Simulation summary

Compound; Space group; System; Theory; Remark; Result
orthorhombic lead indium niobate (Pb2InNbO6); No. 38; (100) biaxial strain, ε = -1%; PBE; -; "d_max from O to its first coordination shell 2.656 Å; perpendicular strain ε⊥ along the (100) normal 0.744 %"
TiVO4; P21/c; -0.5% biaxial strain in the (001) plane; r2SCAN; -; "d_max from O to its first coordination shell 1.976 Å; perpendicular strain ε⊥ along the (001) normal 0.406 %"
orthorhombic ordered Ge0.5Si0.5O2; No. 65; (001) biaxial strain, ε = -1%; PBEsol; -; "d_max from O to its first coordination shell 1.904 Å; perpendicular strain ε⊥ along the (001) normal 0.611 %"
TaVO5; P2/m; +2% biaxial strain in the (001) plane; PBEsol; -; "d_max from O to its first coordination shell 1.961 Å; perpendicular strain ε⊥ along the (001) normal -0.769 %"
orthorhombic WNbO4; No. 65; -; PBEsol; -; d_max from O to its first coordination shell 2.062 Å
orthorhombic HfNb3O8; No. 71; (001) biaxial strain, ε = -1%; PBE; -; "d_max from O to its first coordination shell 2.112 Å; perpendicular strain ε⊥ along the (001) normal 0.515 %"
monoclinic Ce3ZrO8; No. 15; (010) biaxial strain, ε = +2.4%; PBEsol; -; "d_max from O to its first coordination shell 2.810 Å; perpendicular strain ε⊥ along the (010) normal -1.085 %"
orthorhombic SnGeSi2O8; No. 71; -; PBEsol; -; d_max from O to its first coordination shell 2.007 Å
monoclinic gallium oxide; -; (001) biaxial strain, ε = -1.2%; PBEsol; -; "d_max from O to its first coordination shell 2.059 Å; perpendicular strain ε⊥ along the (001) normal 0.837 %"
orthorhombic ordered Hf0.5Zr0.5O2; No. 59; (001) biaxial strain, ε = +0.75%; r2SCAN; -; "d_max from O to its first coordination shell 2.078 Å; perpendicular strain ε⊥ along the (001) normal -0.304 %"
orthorhombic silica (SiO2); No. 19; -; PBE; -; d_max from O to its first coordination shell 1.626 Å
orthorhombic titanium(III) phosphate (TiPO4); No. 63; (010) biaxial strain, ε = +0.5%; PBEsol; -; "d_max from O to its first coordination shell 1.581 Å; perpendicular strain ε⊥ along the (010) normal -0.439 %"
orthorhombic NbRu3O8; No. 65; (100) biaxial strain, ε = +2%; PBE; -; "d_max from O to its first coordination shell 2.071 Å; perpendicular strain ε⊥ along the (100) normal -1.041 %"
brookite (titanium dioxide); -; uniaxial strain ε = -3% along [001]; PBE; -; "d_max from O to its first coordination shell 2.061 Å; average transverse strain 1.006 %"
monoclinic CsLuC2O6; No. 15; 5 GPa; PBEsol; -; "d_max from O to its first coordination shell 1.311 Å; volume strain εV -15.62 %"
triclinic Mn3OF5; No. 2; (001) biaxial strain, ε = +1.5%; PBEsol; not the ground state; "d_max from O to its first coordination shell 1.944 Å; perpendicular strain ε⊥ along the (001) normal -1.402 %"
SnGe2SiO8; Pmmm; -1.5% biaxial strain in the (001) plane; PBE; -; "d_max from O to its first coordination shell 1.967 Å; perpendicular strain ε⊥ along the (001) normal 0.366 %"
liberite (lithium beryllium silicate); -; uniaxial strain ε = +0.75% along [010]; PBEsol; -; "d_max from O to its first coordination shell 1.662 Å; average transverse strain -0.190 %"
Cu2CdSnO4; C2/m; +1% biaxial strain in the (001) plane; PBEsol; -; "d_max from O to its first coordination shell 2.272 Å; perpendicular strain ε⊥ along the (001) normal -1.108 %"
triclinic NaH2As3O9; No. 2; (001) biaxial strain, ε = -0.5%; PBEsol; -; "d_max from O to its first coordination shell 1.860 Å; perpendicular strain ε⊥ along the (001) normal 0.431 %"
orthorhombic MgCu2O3; No. 59; -; PBEsol; -; d_max from O to its first coordination shell 2.158 Å
orthorhombic ScSbO4; No. 65; -; PBE; -; d_max from O to its first coordination shell 2.180 Å
monoclinic ordered Ta0.25Nb0.75O2; No. 12; 15 GPa; PBEsol; -; "d_max from O to its first coordination shell 2.042 Å; volume strain εV -6.925 %"
ScSn2BiO6; Imm2; -; PBE; -; d_max from O to its first coordination shell 2.209 Å